First-principles data

tetragonal TmPtCuSi₂ [I4̄m2] | DFT-r2SCAN | shear modulus: 66 GPa | Young's modulus: 173 GPa
monoclinic SrGeSe₂ [P2₁/c] | r²SCAN+rVV10 | shear modulus: 14 GPa | Young's modulus: 36 GPa
trigonal Na₂GeTeO₆ [P3̄1c] | DFT-r2SCAN | shear modulus: 49 GPa | Young's modulus: 126 GPa
monoclinic scandium oxyfluoride [P2₁/c] | r²SCAN+rVV10 | shear modulus: 70 GPa | Young's modulus: 183 GPa
Ca16Mg7CuBi16 [P1] | r²SCAN+rVV10 | shear modulus: 22 GPa | Young's modulus: 54 GPa
Mg3Rh3Ga [Cmmm] | DFT (LDA) | shear modulus: 60 GPa | Young's modulus: 154 GPa
2H-copper scandium oxide [P6₃/mmc] | DFT-r2SCAN | shear modulus: 49 GPa | Young's modulus: 133 GPa
tetragonal VBO₄ [I4̄] | r²SCAN+U | shear modulus: 25 GPa | Young's modulus: 53 GPa
GeSiTe3 [P-1] | r²SCAN+D4 | shear modulus: 7 GPa | Young's modulus: 18 GPa
monoclinic Tb(SO₃)F [P2₁/m] | DFT-r2SCAN | shear modulus: 25 GPa | Young's modulus: 67 GPa
half-Heusler LiMgSb [F4̄3m] | DFT-r2SCAN | shear modulus: 10 GPa | Young's modulus: 27 GPa
trigonal Bi₄As₂Se₃ [P3̄m1] | DFT-r2SCAN | shear modulus: 17 GPa | Young's modulus: 42 GPa